Simulation summary

| crystal | space group | method | result |
|---|---|---|---|
| Pt₂FeGe | Fmmm | r²SCAN | number of 5d electrons per platinum atom in filled states 9.0; occupied Pt 5d band centre relative to EF -3.99 eV; number of 3d electrons per iron atom in filled states 6.6; occupied Fe 3d band centre relative to EF -3.25 eV; number of 4s electrons per germanium atom in filled states 1.5; occupied Ge 4s band centre relative to EF -9.80 eV |
| AgCuIrO₄ | Imma | r²SCAN | d ln M/d ln V 1.28; bulk modulus 122 GPa |
| Ba2YMoO6 | P21/c | r2SCAN+U | density of states effective mass for electrons 0.78 m0; conduction-band effective DOS at room temperature 1.7e+19 cm⁻³; spacing of the two lowest conduction bands in the spin channel of the CBM 0.00 eV; energy separation to the opposite-spin conduction band minimum 0.53 eV; effective mass of holes 3.7 m0; density-of-states mass md* for holes 4.7 m0 |
| SrPb2PtO6 | P21/c | r²SCAN | Fermi-level DOS projected onto Sr 4d orbitals (per eV per Sr atom) 0.026; Fermi-level DOS projected onto Pb 6s orbitals (per eV per Pb atom) 0.19; Fermi-level DOS projected onto Pb 6p orbitals (per eV per Pb atom) 0.058; Fermi-level DOS projected onto Pt 5d orbitals (per eV per Pt atom) 0.30; Fermi-level DOS projected onto O 2p orbitals (per eV per O atom) 0.19 |